trigonal Ga3PAsSb (P3m1) by PBEsol → lowest optical phonon frequency at Γ (imaginary shown as negative) 34.29 cm-1
CdZn4S4Te (R3m) by Stillinger-Weber (force field) → lowest optical phonon frequency at Γ (imaginary shown as negative) 45.07 cm-1
rhombohedral Ca3MoO6 (R-3) by HSE06 → lowest optical phonon frequency at Γ (imaginary shown as negative) 111.8 cm-1
cubic BaSrMg (F-43m) by PET-MAD-S 1.6 (machine-learned potential) → lowest optical phonon frequency at Γ (imaginary shown as negative) 85.87 cm-1
TiNb (Fd-3m) by HSE06 → lowest optical phonon frequency at Γ (imaginary shown as negative) -127.5 cm-1
hexagonal Ni5In (P-62m), fixed Cu5In cell by r2SCAN (remark: doubtful: the result may have an error that comes from the set-up or the analysis) → lowest optical phonon frequency at Γ (imaginary shown as negative) -207.6 cm-1
tetragonal Ca8LiPd3 (P422) by PBEsol → lowest optical phonon frequency at Γ (imaginary shown as negative) 29.05 cm-1
rhombohedral InAlSb2 (R3m) by SevenNet-l3i5 (machine-learned potential) → lowest optical phonon frequency at Γ (imaginary shown as negative) 25.11 cm-1
NbPt2 (Fd-3m), on the lattice of NbCo2 by MACE-MPA-0 (machine-learned potential) → lowest optical phonon frequency at Γ (imaginary shown as negative) -128.9 cm-1
WMoO6 (R3m), at 4 GPa by MACE-MPA-0 (machine-learned potential) → lowest optical phonon frequency at Γ (imaginary shown as negative) -77.38 cm-1
tetragonal Rb3AuCl2 (I4/mmm) by PET-OMat-S (machine-learned potential) → lowest optical phonon frequency at Γ (imaginary shown as negative) 21.36 cm-1
zircon-type ScPO4 (I4_1/amd) by PBEsol → lowest optical phonon frequency at Γ (imaginary shown as negative) 118.3 cm-1, directionally averaged lattice thermal conductivity κ_L at 300 K 16.13 W m⁻¹ K⁻¹, in-plane (⊥ c) lattice thermal conductivity at 300 K 13.47 W m⁻¹ K⁻¹, κ_L,c(300 K) 21.47 W m⁻¹ K⁻¹, directionally averaged lattice thermal conductivity at 300 K without isotope scattering 16.16 W m⁻¹ K⁻¹